Computed values

Within HSE06-D3(BJ), the band of the free N-H stretch of weakly hydrogen-bonded NH2 bonded to Hf and Si (one mode per cell) at the reacting site after the step N-H* + HfCl4 → N-HfCl3* + HCl on α-cristobalite SiO2(101) with 4.9 NH2 per nm² (1.6 nm² cell) (remark: such values missed their lab check in r2SCAN+rVV10; one of several forms of this termination; the product may have lower forms) is found to have a harmonic wavenumber of 3561 1/cm.